PBEsol gives Tl2RbAsF6 (space group Fm-3m) (remark: without LO-TO splitting) a highest Γ-point phonon frequency of 489 cm-1.